- Ni21Sn2P6 (space group Fm-3m): r2SCAN density ρ 8.25 g/cm^3, energy above the lowest-energy combination of other phases 6 meV atom⁻¹, cohesive energy E_c 4.70 eV per atom, DOS(E_F) 0.23 per eV per atom; vs lab value: density 7.996 g/cm³ (C6Cr23 type, single crystal, X-ray density)
- CaRh3 (space group R-3m): r2SCAN density ρ 8.41 g/cm^3, cohesive energy E_c 4.89 eV per atom, DOS(E_F) 1.08 per eV per atom
- TaS2Cl2 (space group #2): r2SCAN+rVV10 density ρ 4.79 g/cm^3, energy above the lowest-energy combination of other phases 28 meV atom⁻¹, cohesive energy E_c 4.65 eV per atom
- LuInS2 (space group R-3m): r2SCAN+rVV10 density ρ 6.09 g/cm^3, energy above the lowest-energy combination of other phases 51 meV atom⁻¹, cohesive energy E_c 4.93 eV per atom
- InN (space group #216): r2SCAN+rVV10 density ρ 6.91 g/cm^3, energy above the lowest-energy combination of other phases 13 meV atom⁻¹, cohesive energy E_c 3.86 eV per atom, DOS(E_F) 0.00 per eV per atom; vs lab value: density 6.97 g/cm³ (cubic, X-ray); InN (wurtzite, P63mc): cohesive energy 175 kcal/mol, or 3.79 eV per atom
- Ho3Ir2Pt (space group #164): r2SCAN density ρ 15.00 g/cm^3, DOS(E_F) 0.43 per eV per atom
- Th2Zr3Pt3 (space group #63): r2SCAN density ρ 12.17 g/cm^3, energy above the lowest-energy combination of other phases 101 meV atom⁻¹, cohesive energy E_c 6.62 eV per atom, DOS(E_F) 1.06 per eV per atom
- antiperovskite Ba3PbN: r2SCAN+rVV10 density ρ 6.27 g/cm^3, energy above the lowest-energy combination of other phases 57 meV atom⁻¹, cohesive energy E_c 3.63 eV per atom, DOS(E_F) 1.05 per eV per atom
- IrB (space group #194): PBE density ρ 15.96 g/cm^3, energy above the lowest-energy combination of other phases 23 meV atom⁻¹, cohesive energy E_c 6.99 eV per atom, DOS(E_F) 0.14 per eV per atom
- BaPtP (space group #187): r2SCAN density ρ 8.30 g/cm^3, energy above the lowest-energy combination of other phases 69 meV atom⁻¹, cohesive energy E_c 4.88 eV per atom, DOS(E_F) 0.44 per eV per atom
- langbeinite-type Cs2Mg2Mo3O12: r2SCAN+rVV10 density ρ 4.20 g/cm^3, energy above the lowest-energy combination of other phases -19 meV atom⁻¹, cohesive energy E_c 5.49 eV per atom
- PdCu5 (space group F-43m): PBE density ρ 9.09 g/cm^3, energy above the lowest-energy combination of other phases 111 meV atom⁻¹, cohesive energy E_c 3.51 eV per atom, DOS(E_F) 0.44 per eV per atom
- Pd2In3Sn (space group C2221): r2SCAN density ρ 8.77 g/cm^3, energy above the lowest-energy combination of other phases 18 meV atom⁻¹, cohesive energy E_c 3.54 eV per atom, DOS(E_F) 0.37 per eV per atom
- RbY2F7 (space group #65): r2SCAN density ρ 3.82 g/cm^3, energy above the lowest-energy combination of other phases 29 meV atom⁻¹, cohesive energy E_c 5.70 eV per atom
- ThMoB4 (space group #65): r2SCAN density ρ 9.02 g/cm^3, energy above the lowest-energy combination of other phases -18 meV atom⁻¹, cohesive energy E_c 6.66 eV per atom, DOS(E_F) 0.33 per eV per atom; vs lab value: density 9.05 g/cm³ (X-ray density, X-ray diffraction)
- K3NbS4 (space group #62): r2SCAN+rVV10 density ρ 2.45 g/cm^3, energy above the lowest-energy combination of other phases -157 meV atom⁻¹, cohesive energy E_c 4.18 eV per atom
- CsBePO4 (space group P63mc): r2SCAN density ρ 4.03 g/cm^3, energy above the lowest-energy combination of other phases 49 meV atom⁻¹, cohesive energy E_c 5.38 eV per atom
- La3AsS3 (space group #5): r2SCAN+rVV10 density ρ 5.68 g/cm^3, cohesive energy E_c 5.92 eV per atom
- ReGa2Ge (space group #136): r2SCAN density ρ 9.02 g/cm^3, cohesive energy E_c 4.36 eV per atom
- TiMo2AlC2 (space group P63/mmc): r2SCAN density ρ 6.67 g/cm^3, energy above the lowest-energy combination of other phases 5 meV atom⁻¹, cohesive energy E_c 6.31 eV per atom, DOS(E_F) 0.48 per eV per atom
- La2Ir2Ga (space group #64): r2SCAN density ρ 10.96 g/cm^3, energy above the lowest-energy combination of other phases 30 meV atom⁻¹, cohesive energy E_c 5.81 eV per atom, DOS(E_F) 0.77 per eV per atom
- AcInSi (space group #187): r2SCAN density ρ 7.39 g/cm^3, cohesive energy E_c 4.08 eV per atom, DOS(E_F) 0.315 per eV per atom
- tetragonal YOCl (space group P4/nmm): r2SCAN density ρ 4.59 g/cm^3, energy above the lowest-energy combination of other phases 19 meV atom⁻¹, cohesive energy E_c 6.16 eV per atom
- LaTc2B2 (space group #70): r2SCAN density ρ 7.54 g/cm^3, energy above the lowest-energy combination of other phases 88 meV atom⁻¹, cohesive energy E_c 6.07 eV per atom, DOS(E_F) 0.57 per eV per atom
- YAcS2 (space group #166): r2SCAN density ρ 6.42 g/cm^3, energy above the lowest-energy combination of other phases 16 meV atom⁻¹, cohesive energy E_c 5.65 eV per atom, DOS(E_F) 0.39 per eV per atom
- In2O3 (space group #60): r2SCAN density ρ 7.47 g/cm^3, energy above the lowest-energy combination of other phases 39 meV atom⁻¹, cohesive energy E_c 4.48 eV per atom; vs lab value: In2O3 (Ia-3): density 7.2 g/cm³, cohesive energy 4.46 eV per atom (heats of formation)
- ZnAl2Rh2O7 (space group #160): r2SCAN density ρ 5.99 g/cm^3, cohesive energy E_c 5.32 eV per atom
- TmBiS3 (space group #148): r2SCAN density ρ 6.12 g/cm^3, energy above the lowest-energy combination of other phases 39 meV atom⁻¹
- Ti3Hg2C2 (space group #166): r2SCAN density ρ 9.37 g/cm^3, energy above the lowest-energy combination of other phases -22 meV atom⁻¹, cohesive energy E_c 5.02 eV per atom, DOS(E_F) 0.29 per eV per atom
- BaThI6 (space group #163): r2SCAN+rVV10 density ρ 4.63 g/cm^3, energy above the lowest-energy combination of other phases 58 meV atom⁻¹, cohesive energy E_c 3.76 eV per atom
- AlHO (space group #198): r2SCAN density ρ 2.40 g/cm^3, energy above the lowest-energy combination of other phases 125 meV atom⁻¹, cohesive energy E_c 4.67 eV per atom
- K5AlO4 (space group #23): r2SCAN density ρ 2.48 g/cm^3, cohesive energy E_c 3.77 eV per atom